Within r2SCAN, CaAl2As2O7 [R32] is found to have a largest Pockels coefficient of 0.95 pm/V, a largest n3r of 5.30 pm/V and a largest n3r over the permittivity along the field of 0.67 pm/V.